crystal & space group & case & functional & remark & result \\
\hline
CrIr3 & Pm-3m & (311) surface, 4.6 Å film & r2SCAN meta-GGA & doubtful & surface energy σ 3.08 J/m^2 \\
Mo3VSe4Te4 & P3m1 & - & HSE06 hybrid DFT & doubtful: it includes the strain energy of another functional's geometry & ΔHf -0.55 eV atom⁻¹ \\
InHf3N & Cmcm, no. 63 & Sn at the In position (Sn_In), site fraction 1/6 & MGGAC & - & D(E) averaged from about 0.4 eV below to about 0.4 eV above EF 0.449 states/eV per atom \\
BaCu2Si & P63/mmc & (10-10) surface, 10.7 Å film & r²SCAN+SOC & - & workfunction 2.79 eV \\
Ga4BAs4Sb & R3m, no. 160 & neutral vacant As site (Va_As) (site 1 of 4), 40 atoms per supercell, pure elements as reference & PET-OMat-S (machine-learned potential) & - & E_f 1.20 eV \\
CuRuYLa & - & (110) surface slab, with a thickness of about 7 Å & WC & - & workfunction 3.23 eV \\
PdLaSb2 & - & (100) surface slab, approx. thickness 9 Å, Sn instead of the outermost Sb & r2SCAN meta-GGA & doubtful & D(E) averaged from about 0.2 eV below to about 0.2 eV above EF 0.438 states/eV per atom \\
Sn2Cu3Ni6Sb(10-10) surface & P-3m1, no. 164 & thickness t = 7.2 Å & HSE06 hybrid DFT & doubtful & D(E) averaged from about 0.2 eV below to about 0.2 eV above EF 0.451 states/eV per atom \\
ordered Zr0.4Ti0.6C & R-3m, no. 166 & neutral interstitial O (O_i), 40 atoms per supercell, pure elements as reference & MACE-MPA-0 (machine-learned potential) & - & E_f 0.42 eV \\
double perovskite TiNiLa2O6(010) surface & - & thickness t = 11.1 Å & optPBE-vdW & doubtful & ionisation energy 5.20 eV \\
BaPdZn2 & R3m & Ga substituting for Zn (site 2 of 2), 1 in 16 & DFT-LDA & doubtful: it includes the strain energy of another functional's geometry & substitution energy E_sub -0.38 eV \\
As2Te3 & P-1, no. 2 & - & DFT-LDA & - & calculated HOMO-LUMO energy gap ΔEHL 0.198 eV \\
Bi3K4SbS4Se4 & Cm, no. 8 & - & PET-MAD-S 1.6 (machine-learned potential) & - & B0 26 GPa \\
AgAl7 & R-3m & (11-20) surface, 7.2 Å film & DFT (PBEsol) & - & D(E) averaged from about 0.2 eV below to about 0.2 eV above EF 0.391 states/eV per atom \\
LaCaS2 & - & (110) surface slab, ~12 Å slab cut parallel to {100} of the cubic parent structure, with Pb occupying the outermost Ca sites & r2SCAN meta-GGA & - & workfunction 2.05 eV \\
Pt4Rh4W(110) surface & I4/mmm, no. 139 & thickness t = 11.5 Å & r2SCAN meta-GGA & - & surface energy σ 2.23 J/m^2 \\